Computed values

| Formula | Space group | System | Theory | Remark | Result |
|---|---|---|---|---|---|
| cubic AlNiAuTi | F-43m, no. 216 | - | HSE12s | - | computed Eg 0.00 eV |
| spinel Ni2GeO4 | - | -1% biaxial strain in the (001) plane | mTASK | - | net spin moment 0.57 μ_B/atom |
| orthorhombic Al3PtHf2 | Cmmm, no. 65 | - | DFT-HSE06 | without LO-TO splitting | maximum zone-center phonon frequency (no LO-TO splitting) 317 cm⁻¹ |
| Zr2CN | I41/amd | - | DFT-HSE06 | - | near-Fermi-level density of states (DOS, window half-width ≈ 0.2 eV) 0.195 states/eV per atom |
| monoclinic AlInS3 | C2/m, no. 12 | - | HSE06+D3(BJ) | - | volume per atom 22.2 Å³/atom |
| tetragonal MgNa2SiS4 | I-42m, no. 121 | - | r²SCAN+D3(BJ)-ATM | - | low-frequency dielectric constant 10.8 |
| Mg2HgZnSeTe3 | Cm | - | DFT (LDA) | - | effective mass of electrons 0.05 m_e |
| tetragonal Al2TeSe4 | I4/m, no. 87 | - | PET-OMat-S (machine-learned potential) | - | Voigt–Reuss–Hill shear modulus 20.18 GPa; Young's modulus (Voigt–Reuss–Hill average) 43.56 GPa; C11 40.52 GPa; C12 -10.58 GPa; C13 11.78 GPa; C33 70.52 GPa |
| HfZr3Cl8 | R3m | - | rVV10 | - | formation energy from the elements -1.82 eV per atom |
| trigonal ordered Cd0.5Zn0.5S0.25Te0.75 | P3m1, no. 156 | - | PET-OMAD-S (machine-learned potential) | - | lowest ω_opt(Γ) (< 0 if imaginary) 25.20 cm⁻¹ |
| cubic CaNaRb2F6 | Fm-3m, no. 225 | - | DFT-HSE06 | - | computed Eg 0.00 eV |
| TaMo3CN | Cm | - | r²SCAN+SOC | - | near-Fermi-level density of states (DOS, window half-width ≈ 0.2 eV) 0.516 states/eV per atom |
| rhombohedral ordered Ga0.4Al0.6P | R3m, no. 160 | - | DFT-r2SCAN | - | volume per atom 20.4 Å³/atom |
| ZrAuGe2 | P4/nmm | on the lattice of ZrCuGe2 | DFT-HSE06 | - | lowest ω_opt(Γ) (< 0 if imaginary) 32.66 cm⁻¹ |
| monoclinic Zn3Mg3GeO8 | C2/m, no. 12 | - | DFT-r2SCAN | - | volume per atom 10.0 Å³/atom |
| YTi2TaO8 | I-4m2 | - | DFT-HSE06 | doubtful: it includes the strain energy of another functional's geometry | formation energy from the elements -3.19 eV per atom |
| hexagonal-diamond Ge | - | +1.2% biaxial strain in the (11-20) plane | DFT-r2SCAN | - | lowest ω_opt(Γ) (< 0 if imaginary) 60.02 cm⁻¹ |
| tetragonal Al3Ga2Ti | P-4m2, no. 115 | - | DFT-r2SCAN | - | near-Fermi-level density of states (DOS, window half-width ≈ 0.2 eV) 0.365 states/eV per atom |
| monoclinic ZrBa2Li2Se5 | C2/m, no. 12 | - | BEEF-vdW | - | effective mass of electrons 0.55 m_e |
| trigonal Ga3CuNi2 | P-3m1, no. 164 | - | DFT-PBEsol | - | bulk elastic modulus 158 GPa |
| rhombohedral ordered IrPTe0.25Se0.75 | R3, no. 146 | - | PET-OMAD-S (machine-learned potential) | - | volume per atom 16.8 Å³/atom |
| hexagonal TaB2 | - | - | vdW-DF-cx | - | near-Fermi-level density of states (DOS, window half-width ≈ 0.4 eV) 0.335 states/eV per atom |
| SnWS4 | Cm | - | r²SCAN+rVV10 | - | lowest ω_opt(Γ) (< 0 if imaginary) 42.68 cm⁻¹ |
| trigonal ZrLiSe2 | P-3m1, no. 164 | +0.75% uniaxial strain along [0001] | DFT-PBEsol | - | near-Fermi-level density of states (DOS, window half-width ≈ 0.2 eV) 0.389 states/eV per atom; avg. Fermi velocity vF 5.379 10⁵ m/s; E_strained − E_unstrained 0.258 meV atom⁻¹; uniaxial stress σ (positive in tension) 0.606 GPa |